DFT results

| Crystal | Symmetry | System | Theory | Remark | Result |
|---|---|---|---|---|---|
| Co$_{4}$ZnGa$_{3}$ | P4/mmm | neutral zinc-site vacancy, 32-atom cell, from the pure elements | HSE06 hybrid DFT | doubtful: it includes the strain energy of another functional's geometry | defect formation energy 2.82 eV |
| W (tungsten) | Pm$\bar{3}$n | substitutional iridium dopant (12-fold site), 1 in 32 | DFT-LDA | - | D(E) averaged from about 0.4 eV below to about 0.4 eV above E$_{F}$ 0.515 states/eV per atom |
| Sc$_{2}$AgAl$_{2}$ | P4/mbm | - | DFT (PBEsol) | - | D(E) averaged from about 0.4 eV below to about 0.4 eV above E$_{F}$ 0.718 states/eV per atom |
| Ni$_{5}$Cu | P4/mmm | - | MEAM (force field) | - | mean atomic volume 11.1 Å³ per atom |
| Pd$_{2}$NiSn$_{4}$ | R$\bar{3}$m | antimony on the tin site (7-fold site), 1 in 16 | r2SCAN meta-GGA | - | substitutional energy 0.17 eV |
| V$_{2}$Ir$_{3}$Pt$_{3}$ | P$\bar{6}$m2 | neutral platinum antisite on the vanadium site (site 2 of 2), 24-atom cell, from the pure elements | r2SCAN meta-GGA | - | defect formation energy 2.64 eV |
| SrPd$_{2}$Bi | Pna2$_{1}$ | - | PET-OMAD-S (machine-learned potential) | - | G$_{VRH}$ 22.08 GPa; VRH-averaged elastic modulus E 60.24 GPa; Poisson's ratio from the Hill-averaged bulk and shear moduli 0.364; polycrystalline longitudinal sound velocity 3.351 km s⁻¹; S-wave velocity of the polycrystalline material 1.548 km s⁻¹; elastic Debye temperature θ$_{D}$ 182.7 K |
| NiRhF$_{6}$ | P312 | neutral interstitial hydrogen atom, 24-atom cell, from the pure elements | HSE06 hybrid DFT | doubtful: it includes the strain energy of another functional's geometry | defect formation energy -1.16 eV |
| SrCa$_{2}$Te$_{3}$ | P$\bar{3}$m1 | - | PET-OMAD-S (machine-learned potential) | - | K$_{0}$ 35 GPa |
| Sc$_{10}$As$_{3}$Se$_{3}$ | P31m | neutral scandium-site vacancy (5-fold site), 48-atom cell, from the pure elements | DFT-LDA | doubtful: it includes the strain energy of another functional's geometry | defect formation energy 1.89 eV |
| Li12Cu3Se2Br13 | Cm | far pair | r²SCAN+D3(BJ) | doubtful: the moment doesn't fit the electron count, so bands are partly filled on this k-mesh | total magnetization of the cell 0.995 Bohr magnetons; largest single-site spin moment (m$_{max}$) 0.482 Bohr magnetons |
| BaV$_{3}$O$_{8}$ | R$\bar{3}$ | chlorine on the oxygen site (3-fold site), 1 in 24 | AM05 | - | D(E) averaged from about 0.4 eV below to about 0.4 eV above E$_{F}$ 0.316 states/eV per atom; spin polarization near the Fermi level 90.65 %; total magnetization of the cell 4 Bohr magnetons; largest single-site spin moment (m$_{max}$) 1.132 Bohr magnetons |
| TaO$_{2}$ (tantalum dioxide) | P2$_{1}$/c | (001) face, 10.1 Å film | SG4 | doubtful: it includes the strain energy of another functional's geometry | surface formation energy 0.95 J m⁻² |
| breyite (CaSiO3) | P-1 | Sn substituting for Si (site 1 of 3), 1 in 6 | HSE06 hybrid DFT | - | cell length a 6.772 Å; lattice parameter b 6.835 Å; c 9.262 Å; mean dopant-site bond length (CN = 4) 1.935 Å; change in average atomic volume 3.653 % |
| W$_{3}$Al | Pm$\bar{3}$n | cadmium on the aluminum site, 1 in 8 | r2SCAN meta-GGA | - | D(E) averaged from about 0.4 eV below to about 0.4 eV above E$_{F}$ 0.358 states/eV per atom |
| (010)-oriented Mn$_{2}$Fe$_{2}$Co surface | Fmmm | 3.9 Å film | r2SCAN meta-GGA | doubtful | vacuum work function 4.29 eV |